Compound	System	Theory	Remark	Migration barrier into a neighboring Nb vacancy [eV]
P on Nb's site in amorphous NbN	mean over sites	r²SCAN	not checked against measurements; a learned potential made the glass; some hops don't start from their lowest state; sites were chosen for an easy hop of the host's atom	1.01